Simulation summary

A neutral Ir vacancy (next to 6 La and 1 Ni) in La6Ir2PtNi (R3) (30-atom cell, from the pure elements) was studied in DFT (PBEsol), where its formation energy equals 1.58 eV.

Within MACE-MPA-0+D3(BJ) (machine-learned potential), hexagonal Ag3 As2 Ca3 P1 (P-62m) is found to have a volume per atom of 20.3 A^3/atom.

The (11-20) facet of rhombohedral As4 B1 Ga2 In1 (R3m) (t<sub>film</sub> = 3.9 Å) was studied in hybrid DFT (HSE06), where its computed minimum direct band gap equals 2.324 eV.

Within MACE-MPA-0 (machine-learned potential), Hf3ZrIn3 (P63/m) is found to have a bulk modulus B of 87 GPa.

A neutral phosphorus interstitial in orthorhombic K2 P3 (Fmmm) (supercell size: 30 atoms, chemical potential limit: P-rich) was studied in DFT (PBEsol) (remark: doubtful), where its formation energy equals 1.24 eV.

The (10-10) surface of MgLaCu2 (P63/mmc) (7.9 Å film) was studied in r2SCAN+SOC, where its workfunction equals 3.02 eV.

An antimony-on-titanium substitution (15-fold site) in hexagonal Si3 Ti5 (P6<sub>3</sub>/mcm) (1/20 substitution) was studied in hybrid DFT (HSE06), where its substitutional energy equals 2.90 eV.

A (11-20) slab of Cu1 K1 Te1 (about 11 Å thick, orientation given in the ordered crystal's axes, with cesium in place of the outermost potassium) was studied in HISS, where its computed minimum direct band gap equals 2.608 eV.

Within vdW-DF2, a two-dimensional crystal of monoclinic Br6 Re1 Tl2 (C2/m) (2 layers thick) (remark: not the ground state) is found to have a largest local spin magnetic moment μ<sub>spin</sub> of 2.263 μ_B.

tetragonal Au4 Ge1 O4 (P4<sub>2</sub>/n) was studied in DFT (r2SCAN), where its CBM effective mass equals 0.70 m₀.

Within TM, a (001) slab of Mg1 Sn1 Zr1 (about 8 Å thick, orientation given in the ordered crystal's axes, with silicon in place of the outermost tin) is found to have a workfunction of 3.95 eV.

Within hybrid DFT (HSE06), a phosphorus-on-germanium substitution (site 1 of 3) in orthorhombic C4 Ge3 Si3 (Imm2) (1/15 substitution) is found to have a substitutional energy of 0.87 eV.

A sheet of TaMoReS6 (Cm) (2 layers) was studied in rev-vdW-DF2, where its computed minimum direct band gap equals 1.149 eV.

Within r2SCAN+D4, monoclinic Cd2 Mg2 O5 Zn1 (Cm) is found to have a CBM effective mass of 0.24 m₀.

Within DFT (r2SCAN), a carbon-on-oxygen substitution (3-fold site) in monoclinic BaBiO<sub>3</sub> (C2/m) (C doping level: 16.7%) (remark: doubtful) is found to have a lattice constant c of 6.277 Å.

Co substituting for Ir in Ti6IrBi (Pm-3) (1 in 4) was studied in DFT (r2SCAN), where its density of electronic states g(E) within roughly 0.4 eV on either side of the Fermi level equals 1.048 states/eV per atom.

monoclinic C6 Ti3 V2 Zr1 (C2/m) was studied in GAM, where its density of electronic states g(E) within roughly 0.4 eV on either side of the Fermi level equals 0.381 states/eV per atom.

Within DFT (PBEsol), the (100) facet of orthorhombic Li1 O3 (Imm2) (t<sub>film</sub> = 5.4 Å) is found to have an E<sub>surf</sub> of 0.18 J m-2.

Within DFT (PBEsol), a neutral Sb vacancy (next to 4 In) in In5GaAs3Sb3 (Cm) (36-atom cell, from the pure elements) (remark: doubtful) is found to have a formation energy of 1.84 eV.

Within HSEsol, the (101) facet of tetragonal Mg1 Sc4 Y5 (P4/mmm) (t<sub>film</sub> = 10.2 Å) is found to have a computed band gap E<sub>g</sub> of 0.00 eV.

Within DFT (r2SCAN), Al2NP (Pmc21) is found to have an a of 3.470 Å, a unit-cell parameter b of 6.047 Å and a lattice constant c of 5.623 Å.

The (10-10) facet of trigonal Se3 Sn2 Sr1 (P-3m1) (t<sub>film</sub> = 11.1 Å) was studied in DFT (r2SCAN), where its computed band gap E<sub>g</sub> equals 0.74 eV.

Within AM05, the (100) facet of tetragonal Li1 Na2 P1 Se4 (I-4) (t<sub>film</sub> = 14.2 Å) is found to have an ionization energy of 5.34 eV.

The (10-10) facet of hexagonal Mg1 Sr5 (P-62m) (t<sub>film</sub> = 12.1 Å) was studied in hybrid DFT (HSE06) (remark: doubtful: it includes the strain energy of another functional's geometry), where its E<sub>surf</sub> equals 0.36 J m-2.